First-principles data

Task: estimate the DD-PBE0 on HSE06 geometries result for Al on Y's site next to Al on Y's site in cubic Y2O3 (Ia-3) (charge -1, spin 1/2, on the Y site with 6 O at a mean 2.28 Å and the Y site with 6 O at a mean 2.28 Å, about C1 symmetry, nucleus: Y with 6 O at 2.23 to 2.39 Å, 3.76 Å from the atom with the most spin) (remark: hardly checked against measurements for such a metal; the orbital term is left out, and may be large; the isotropic part lacks core polarization).
Answer: isotropic ⁸⁹Y hyperfine coupling a -42.0 MHz and axial ⁸⁹Y hyperfine coupling b (A∥ = a + 2b) -4.20 MHz